Computed values

r²SCAN+rVV10 run on Ni7In3(100) surface (C2/m), 6.5 Å thick finished: E_vac − E_F = 4.3 eV
AM05 run on La2Ag2O5(100) surface (C2/m), 12.3 Å thick (remark: doubtful) finished: E_vac − E_F = 4.8 eV
r2SCAN run on RhIn4(001) surface (P4/mmm), 6.0 Å thick finished: E_vac − E_F = 4.2 eV
WC run on MnZn2N3 (Cmc21), (110) surface, 9.4 Å film (remark: not the ground state) finished: E_vac − E_F = 4.2 eV
HSE06 run on Y6RuRh5(010) surface (Cmmm), 14.3 Å thick finished: E_vac − E_F = 3.5 eV
vdW-DF2 run on Zr2RhAu6 (C2/m), (001) surface, 6.2 Å film finished: E_vac − E_F = 4.7 eV
r²SCAN+SOC run on La2PdAl6(10-10) surface (P-3m1), 5.2 Å thick finished: E_vac − E_F = 2.6 eV
PBEsol run on Y5RuAg4, (101)-oriented film, ≈10-Å-thick layer with the outermost Ag substituted by Zn, indices in the ordered crystal's lattice basis finished: E_vac − E_F = 3.5 eV
r2SCAN run on PdAg5Sn2(11-20) surface (P3m1), 4.6 Å thick finished: E_vac − E_F = 4.4 eV
PBEsol run on V8Ir (I4/mmm), (110) surface, 18.8 Å film finished: E_vac − E_F = 4.9 eV
r2SCAN run on WPtNi(110) surface (I4mm), 3.8 Å thick finished: E_vac − E_F = 4.8 eV
LDA run on BaIr2In5 (Immm), (100) surface, 10.9 Å film finished: E_vac − E_F = 3.8 eV